Calculated properties

compound & symmetry & theory & result \\
\hline
AuZnAl & Fddd & r²SCAN & nearest neighbours (Au–Al) 2.58 Å; nearest neighbours (Au–Zn) 2.63 Å \\
Sr4Ca3Sn3N2 & Cmmm & r²SCAN & nearest neighbours (Sr–N) 2.47 Å; nearest neighbours (Ca–N) 2.48 Å; nearest neighbours (Sn–Sn) 3.27 Å; nearest neighbours (Ca–Sn) 3.41 Å \\
FeLi$_{4}$P$_{6}$O$_{18}$ & P1 & r2SCAN+U & nearest neighbours (P–O) 1.47 Å; nearest neighbours (Li–O) 1.92 Å; nearest neighbours (Fe–O) 2.00 Å \\
InZn$_{2}$Ba$_{5}$ & I4/mcm & r²SCAN & nearest neighbours (Zn–Zn) 2.48 Å; nearest neighbours (Ba–Zn) 3.59 Å; nearest neighbours (Ba–In) 3.70 Å \\